DFT results

When [Ag(C$_{2}$H$_{8}$N$_{2}$)(H$_{2}$O)$_{2}$]+ in water (roughly tetrahedral, singlet, ligand bound by 2 amine N; ligand, in any protonation state: ethylenediamine) is calculated with ωB97M-V/SMD//B3LYP-D4 with no outer waters, the lowest Wiberg bond order from Ag to the ligand's amine N is 0.15, the highest Wiberg bond order from Ag to the ligand's amine N is 0.16, the Ag–O$_{w}$ Wiberg bond index (min) is 0.06 and the max Wiberg BO for Ag–aqua bonds is 0.12.